Calculated properties

| Compound | Case | Functional | Remark | est. post-escape outward K.E. of HfF2O (recoil energy 15.99 eV) [eV] | est. post-escape outward K.E. of HfF2O (recoil energy 17.04 eV) [eV] | est. post-escape outward K.E. of HfF2O (recoil energy 19.36 eV) [eV] | est. post-escape outward K.E. of HfF2O (recoil energy 25 eV) [eV] |
|---|---|---|---|---|---|---|---|
| fluorinated monoclinic HfO2(001) with a bridging-F coverage of 7.6 nm⁻² | recoil ejection of HfF2 from the surface, HfF2 kicked as a unit along the outward surface normal, shared ligands included, bound by 4 Hf-O and 2 F-Hf bonds, Hf 1.13 Å below the topmost atom, 1.06 nm² supercell, T = 0 K | r²SCAN molecular dynamics | not checked against measurements | 0.84 | 2.48 | 5.01 | 10.53 |